First-principles data

When BiScWO₆ (space group P-31c) is calculated with r2SCAN, the EFG Vzz (Bi) is -5.16 ×10²¹ V/m², the EFG asymmetry parameter η at the Bi site is 0.00, the Bi NQCC (absolute value) is 52.6 MHz, the highest-frequency Bi NQR line is 8.77 MHz, the EFG Vzz (Sc) is 1.67 ×10²¹ V/m² and the EFG asymmetry parameter η at the Sc site is 0.00. When CuMn2O6 (space group P-31m) is calculated with r2SCAN+U, the EFG Vzz (Cu) is -6.42 ×10²¹ V/m², the EFG asymmetry parameter η at the Cu site is 0.37, the Cu NQCC (absolute value) is 34.2 MHz, the highest-frequency Cu NQR line is 17.5 MHz, the EFG Vzz (Mn) is -0.64 ×10²¹ V/m² and the EFG asymmetry parameter η at the Mn site is 0.74. We ran r2SCAN on Sc2CoP (space group P21/m) and found that its EFG Vzz (Co) is 9.01 ×10²¹ V/m², its EFG asymmetry parameter η at the Co site is 0.20, its Co NQCC (absolute value) is 91.6 MHz, its highest-frequency Co NQR line is 19.5 MHz, its EFG Vzz (P) is 1.24 ×10²¹ V/m² and its EFG asymmetry parameter η at the P site is 0.96. We ran r2SCAN on Zr₃PdCu₂Al₃ (space group P-62m) and found that its EFG Vzz (Al) is 0.68 ×10²¹ V/m², its EFG asymmetry parameter η at the Al site is 0.74, its Al NQCC (absolute value) is 2.43 MHz and its highest-frequency Al NQR line is 0.671 MHz. When Ti₃V₃Sn₂ (space group R32) is calculated with r2SCAN, the EFG Vzz (Ti) is 1.21 ×10²¹ V/m², the EFG asymmetry parameter η at the Ti site is 0.81, the Ti NQCC (absolute value) is 7.21 MHz, the highest-frequency Ti NQR line is 1.44 MHz, the EFG Vzz (V) is -1.38 ×10²¹ V/m² and the EFG asymmetry parameter η at the V site is 0.57. We ran r2SCAN on Pb₃Zr₂TiO₉ (space group Cm) and found that its EFG Vzz (Ti) is 5.43 ×10²¹ V/m², its EFG asymmetry parameter η at the Ti site is 0.96, its Ti NQCC (absolute value) is 32.4 MHz and its highest-frequency Ti NQR line is 6.26 MHz. We ran r2SCAN on Ti2NiRh2CuAl2 (space group P-4m2) and found that its EFG Vzz (Al) is 0.18 ×10²¹ V/m², its EFG asymmetry parameter η at the Al site is 0.96, its Al NQCC (absolute value) is 0.636 MHz and its highest-frequency Al NQR line is 0.169 MHz. When Nb₄Cr₂C₃P₃ (space group C2/c) is calculated with r2SCAN, the EFG Vzz (Cr) is -1.23 ×10²¹ V/m², the EFG asymmetry parameter η at the Cr site is 0.19, the Cr NQCC (absolute value) is 4.47 MHz and the highest-frequency Cr NQR line is 2.25 MHz. We ran r2SCAN on La₇Ru₂Ga₂ (space group Imm2) and found that its EFG Vzz (Ga) is -1.94 ×10²¹ V/m², its EFG asymmetry parameter η at the Ga site is 0.60, its Ga NQCC (absolute value) is 8.02 MHz and its highest-frequency Ga NQR line is 4.24 MHz. We ran r2SCAN on AgZn₆Ga (space group Amm2) and found that its EFG Vzz (Ag) is 1.05 ×10²¹ V/m², its EFG asymmetry parameter η at the Ag site is 0.16, its EFG Vzz (Ga) is 0.76 ×10²¹ V/m², its EFG asymmetry parameter η at the Ga site is 0.16, its Ga NQCC (absolute value) is 3.16 MHz and its highest-frequency Ga NQR line is 1.59 MHz. When C19H12ClF3O3 (space group P-1) is calculated with r2SCAN+rVV10, the EFG Vzz (Cl) is 35.2 ×10²¹ V/m², the EFG asymmetry parameter η at the Cl site is 0.07, the Cl NQCC (absolute value) is 69.6 MHz and the highest-frequency Cl NQR line is 34.8 MHz. We ran r2SCAN on Sc₂NiPdC (space group P4/mmm) and found that its EFG Vzz (Sc) is -7.88 ×10²¹ V/m², its EFG asymmetry parameter η at the Sc site is 0.08, its Sc NQCC (absolute value) is 41.9 MHz, its highest-frequency Sc NQR line is 8.98 MHz, its EFG Vzz (Ni) is -6.70 ×10²¹ V/m² and its EFG asymmetry parameter η at the Ni site is 0.00. We ran r2SCAN on Ti₂PdCu₃Al₂ (space group P-4m2) and found that its EFG Vzz (Ti) is -1.02 ×10²¹ V/m², its EFG asymmetry parameter η at the Ti site is 0.90, its Ti NQCC (absolute value) is 6.09 MHz, its highest-frequency Ti NQR line is 1.19 MHz, its EFG Vzz (Pd) is -0.87 ×10²¹ V/m² and its EFG asymmetry parameter η at the Pd site is 0.00. We ran r2SCAN on AgAu₆Zn₄ (space group I-42m) and found that its EFG Vzz (Ag) is 4.79 ×10²¹ V/m², its EFG asymmetry parameter η at the Ag site is 0.00, its EFG Vzz (Zn) is 3.35 ×10²¹ V/m², its EFG asymmetry parameter η at the Zn site is 0.20, its Zn NQCC (absolute value) is 9.89 MHz and its highest-frequency Zn NQR line is 2.94 MHz. We ran r2SCAN+rVV10 on Ca₃In₃SnBi₂ (space group P-62m) and found that its EFG Vzz (Ca) is 0.64 ×10²¹ V/m², its EFG asymmetry parameter η at the Ca site is 0.76, its Ca NQCC (absolute value) is 0.628 MHz, its highest-frequency Ca NQR line is 0.126 MHz, its EFG Vzz (In) is 2.79 ×10²¹ V/m² and its EFG asymmetry parameter η at the In site is 0.26. When MgIn₁₂Sn₆ (space group R-3) is calculated with r2SCAN, the EFG Vzz (Mg) is -0.70 ×10²¹ V/m², the EFG asymmetry parameter η at the Mg site is 0.00, the Mg NQCC (absolute value) is 3.37 MHz, the highest-frequency Mg NQR line is 1.01 MHz, the EFG Vzz (Sn) is 8.00 ×10²¹ V/m² and the EFG asymmetry parameter η at the Sn site is 0.63. When MgPt₂Si (space group Cmcm) is calculated with r2SCAN, the EFG Vzz (Mg) is 0.85 ×10²¹ V/m², the EFG asymmetry parameter η at the Mg site is 0.45, the Mg NQCC (absolute value) is 4.07 MHz, the highest-frequency Mg NQR line is 1.18 MHz, the EFG Vzz (Si) is -2.23 ×10²¹ V/m² and the EFG asymmetry parameter η at the Si site is 0.53. We ran r2SCAN on Sr₂TiIrO₆ (space group Fm-3m) and found that its EFG Vzz (Sr) is 0.00 ×10²¹ V/m², its EFG Vzz (Ti) is 0.00 ×10²¹ V/m², its EFG Vzz (Ir) is 0.00 ×10²¹ V/m², its EFG Vzz (O) is 8.07 ×10²¹ V/m², its EFG asymmetry parameter η at the O site is 0.00 and its O NQCC (absolute value) is 5.00 MHz. When Bi₂Ta₆O₁₉ (space group P6₃/mcm) is calculated with r2SCAN, the EFG Vzz (Bi) is 7.89 ×10²¹ V/m², the EFG asymmetry parameter η at the Bi site is 0.00, the Bi NQCC (absolute value) is 80.5 MHz, the highest-frequency Bi NQR line is 13.4 MHz, the EFG Vzz (Ta) is 26.2 ×10²¹ V/m² and the EFG asymmetry parameter η at the Ta site is 0.34. We ran r2SCAN+rVV10 on CsAg₂I₂Br (space group P2₁/m) and found that its EFG Vzz (Br) is 14.4 ×10²¹ V/m², its EFG asymmetry parameter η at the Br site is 0.77, its Br NQCC (absolute value) is 108 MHz and its highest-frequency Br NQR line is 59.0 MHz. When KCo₅S₈ (space group C2/m) is calculated with r2SCAN, the EFG Vzz (K) is -2.30 ×10²¹ V/m², the EFG asymmetry parameter η at the K site is 0.66, the K NQCC (absolute value) is 3.36 MHz and the highest-frequency K NQR line is 1.80 MHz. We ran r2SCAN on La₄SnGeN (space group Cmcm) and found that its EFG Vzz (N) is 3.17 ×10²¹ V/m², its EFG asymmetry parameter η at the N site is 0.00, its N NQCC (absolute value) is 1.57 MHz and its highest-frequency N NQR line is 1.18 MHz. We ran r2SCAN+U+rVV10 on CrSn₂F₆ (space group P-1) and found that its EFG Vzz (Cr) is 2.74 ×10²¹ V/m², its EFG asymmetry parameter η at the Cr site is 0.55, its Cr NQCC (absolute value) is 9.93 MHz, its highest-frequency Cr NQR line is 5.20 MHz, its EFG Vzz (Sn) is -18.4 ×10²¹ V/m² and its EFG asymmetry parameter η at the Sn site is 0.16. When Tl₆I₅Cl (space group C2/m) is calculated with r2SCAN+rVV10, the EFG Vzz (Cl) is -0.43 ×10²¹ V/m², the EFG asymmetry parameter η at the Cl site is 0.99, the Cl NQCC (absolute value) is 0.848 MHz and the highest-frequency Cl NQR line is 0.489 MHz.